{"compound": "TiAgIn", "system": "slab cut parallel to the (11-20) plane, thickness ~9 Å, Au replacing the outermost Ag atoms", "method": "PBEsol", "mean distance to the nearest neighbour [Å]": 2.781, "height between the outermost atoms [Å]": 7.587, "distance from a replaced site to the nearest atom of the rest of the film [Å]": 2.759}